Calculated properties

Calculations on a surface Si atom (bonded to 4 Ni and Si, and to Cl of the adsorbate; 0.1 Å above the adsorbate-free surface's top heavy atom; one of 2 alike) beside reacted SnCl4 (split into Cl2Sn (on Ni and Si) and 2 × Cl (on Si)) on bare NiSi(010), in the setting Pnma, whose b is the shortest axis (coverage 0.89 per nm²) with r2SCAN+rVV10 (remark: the thin slab distorts; the surface is metastable, as it has a lower form; other products may be lower) yield a shortest Si–Ni bond length of 2.26 Å, a max. Si-Ni bond distance of 2.42 Å, a bond length d(Si-Si) of 2.48 Å and a Si–Cl(ads) bond length of 2.12 Å.